Computed values

* monoclinic Ge$_{3}$SeTe$_{2}$ in Cm: r2SCAN+D4 volume 26.5 Å^3/atom
* tetragonal AgF$_{6}$U in P4$_{2}$/m: r2SCAN+U ΔE$_{f}$ -3.13 eV atom⁻¹